DFT results

- α-quartz silicon dioxide, point defect S_O, charge +1, spin 1/2, about C1 symmetry, nucleus: O with 2 Si at 1.62 Å, 3.31 Å from the atom with the most spin: HSE06 ¹⁷O principal hyperfine coupling constant (smallest in magnitude) -3.41 MHz, intermediate-magnitude principal value of the ¹⁷O hyperfine tensor -3.44 MHz, oxygen-17 hyperfine interaction tensor eigenvalue farthest from zero -9.51 MHz, core contribution to the ¹⁷O Fermi contact term 1.41 MHz
- hafnium orthosilicate (No. 141), point defect V_Si, charge -1, spin 1/2, about C1 symmetry, nucleus: O with 2 Hf at 1.95 to 1.96 Å, 2.49 Å from the atom with the most spin: HSE06 ¹⁷O principal hyperfine coupling constant (smallest in magnitude) -13.1 MHz, intermediate-magnitude principal value of the ¹⁷O hyperfine tensor -13.3 MHz, oxygen-17 hyperfine interaction tensor eigenvalue farthest from zero -30.6 MHz, core contribution to the ¹⁷O Fermi contact term 4.41 MHz
- α-aluminum oxide, V_O-V_O, charge +1, spin 1/2, about Ci symmetry, nucleus: O with 4 Al at 1.86 to 1.99 Å, 1.94 Å from the atom with the most spin, mean of 2 alike: HSE06 ¹⁷O principal hyperfine coupling constant (smallest in magnitude) -9.06 MHz, intermediate-magnitude principal value of the ¹⁷O hyperfine tensor -9.07 MHz, oxygen-17 hyperfine interaction tensor eigenvalue farthest from zero -18.6 MHz, core contribution to the ¹⁷O Fermi contact term 2.34 MHz
- hexagonal La2O3 (P-3m1), interstitial H next to interstitial H, charge -1, spin 1/2, about C2 symmetry, nucleus: O with 4 La at 2.36 to 2.45 Å and 1 H at 2.46 Å, 2.46 Å from the atom with the most spin, mean of 2 alike: HSE06 (remark: this charge is never the stable one) ¹⁷O principal hyperfine coupling constant (smallest in magnitude) -2.47 MHz, intermediate-magnitude principal value of the ¹⁷O hyperfine tensor -2.56 MHz, oxygen-17 hyperfine interaction tensor eigenvalue farthest from zero -31.4 MHz, core contribution to the ¹⁷O Fermi contact term 8.20 MHz
- IGZO (No. 10), point defect Oᵢ, Ga and Zn ordered in rows, charge -1, spin 1/2, about Cs symmetry, nucleus: O with 1 Ga at 1.92 Å, 2 Zn at 1.95 to 1.96 Å and 1 O at 2.08 Å, part of the defect and with the most spin: HSE06 (remark: this charge is never the stable one; the state is in doubt) ¹⁷O principal hyperfine coupling constant (smallest in magnitude) 19.5 MHz, intermediate-magnitude principal value of the ¹⁷O hyperfine tensor 20.2 MHz, oxygen-17 hyperfine interaction tensor eigenvalue farthest from zero -225 MHz, core contribution to the ¹⁷O Fermi contact term 70.6 MHz
- β-gallium(III) oxide (No. 12), Hᵢ-V_Ga, charge -1, spin 1/2, on the Ga site with 4 O at a mean 1.84 Å, about Cs symmetry, nucleus: O with 4 Ga at 1.87 to 2.09 Å, 2.74 Å from the atom with the most spin, mean of 2 alike: HSE06 ¹⁷O principal hyperfine coupling constant (smallest in magnitude) 0.45 MHz, intermediate-magnitude principal value of the ¹⁷O hyperfine tensor 0.57 MHz, oxygen-17 hyperfine interaction tensor eigenvalue farthest from zero -13.9 MHz, core contribution to the ¹⁷O Fermi contact term 3.72 MHz
- monoclinic HfO2 (P21/c), interstitial Ti, charge -1, spin 1/2, about C1 symmetry, nucleus: O with 1 Ti at 2.15 Å and 4 Hf at 2.15 to 2.27 Å, 2.15 Å from the atom with the most spin: HSE06 ¹⁷O principal hyperfine coupling constant (smallest in magnitude) -8.48 MHz, intermediate-magnitude principal value of the ¹⁷O hyperfine tensor -9.04 MHz, oxygen-17 hyperfine interaction tensor eigenvalue farthest from zero -10.5 MHz, core contribution to the ¹⁷O Fermi contact term -0.18 MHz
- wurtzite ZnO (P63mc), N on O's site next to a vacancy of O, charge +2, spin 1/2, about Cs symmetry, nucleus: O with 4 Zn at 1.96 to 2.00 Å, 3.17 Å from the atom with the most spin, mean of 2 alike: HSE06 ¹⁷O principal hyperfine coupling constant (smallest in magnitude) -3.61 MHz, intermediate-magnitude principal value of the ¹⁷O hyperfine tensor -3.68 MHz, oxygen-17 hyperfine interaction tensor eigenvalue farthest from zero -28.8 MHz, core contribution to the ¹⁷O Fermi contact term 7.16 MHz
- rocksalt magnesia, V_O-V_Mg, charge -1, spin 1/2, about C4v symmetry, nucleus: O with 6 Mg at 2.09 to 2.11 Å, 4.67 Å from the atom with the most spin, mean of 4 alike: HSE06 ¹⁷O principal hyperfine coupling constant (smallest in magnitude) -1.34 MHz, intermediate-magnitude principal value of the ¹⁷O hyperfine tensor -1.36 MHz, oxygen-17 hyperfine interaction tensor eigenvalue farthest from zero -1.82 MHz, core contribution to the ¹⁷O Fermi contact term 0.06 MHz
- anatase TiO2 (I41/amd), Al on Ti's site, charge 0, spin 1/2, about Cs symmetry, nucleus: O with 1 Al at 1.94 Å and 2 Ti at 2.07 to 2.28 Å, with the most spin: HSE06 (remark: a lower, rearranged state exists) ¹⁷O principal hyperfine coupling constant (smallest in magnitude) 77.9 MHz, intermediate-magnitude principal value of the ¹⁷O hyperfine tensor 79.1 MHz, oxygen-17 hyperfine interaction tensor eigenvalue farthest from zero -309 MHz, core contribution to the ¹⁷O Fermi contact term 111 MHz
- disilicon dinitride oxide (No. 36), point defect O_N, charge 0, spin 1/2, about C1 symmetry, nucleus: O with 2 Si at 1.63 Å, part of the defect, 2.9 Å from the atom with the most spin: HSE06 (remark: this charge is never the stable one) ¹⁷O principal hyperfine coupling constant (smallest in magnitude) 0.22 MHz, intermediate-magnitude principal value of the ¹⁷O hyperfine tensor 0.24 MHz, oxygen-17 hyperfine interaction tensor eigenvalue farthest from zero -0.25 MHz, core contribution to the ¹⁷O Fermi contact term -0.02 MHz
- α-quartz germania (No. 152), point defect V_Ge, charge -1, spin 1/2, about C1 symmetry, nucleus: O with 1 O at 1.45 Å and 1 Ge at 1.81 Å, part of the defect, 2.9 Å from the atom with the most spin: HSE06 (remark: this charge is never the stable one) ¹⁷O principal hyperfine coupling constant (smallest in magnitude) -1.32 MHz, intermediate-magnitude principal value of the ¹⁷O hyperfine tensor -1.41 MHz, oxygen-17 hyperfine interaction tensor eigenvalue farthest from zero -5.46 MHz, core contribution to the ¹⁷O Fermi contact term 0.81 MHz